The reaction BCl3(g) → BCl2* + Cl* (dissociative adsorption) at two bonded surface atoms (bare Si and bare Si) on otherwise H-terminated Si(110) (1.25 nm² cell) was studied in RPBE//r2SCAN+rVV10 (remark: not checked against measurements), where its adsorption energy before reaction (negative if bound) equals 0.21 eV and its reaction energy (from the separated reactants to the product) equals -1.27 eV.